DFT results

crystal & system & method & remark & isotropic ¹³C hyperfine coupling a [MHz] & axial ¹³C hyperfine coupling b (A∥ = a + 2b) [MHz] \\
\hline
4H-carborundum & (V_C + V_Si) complex, 4H polytype, charge -3, spin 1/2, on the hexagonal site of C and the quasi-cubic site of Si, about Cs symmetry, nucleus: C with 4 Si at 1.88 to 1.90 Å, 1.9 Å from the atom with the most spin, mean of 2 alike & r2SCAN on HSE06 geometries & in a test radical the isotropic part was over 25% off the all-electron value & 16.9 & 3.21 \\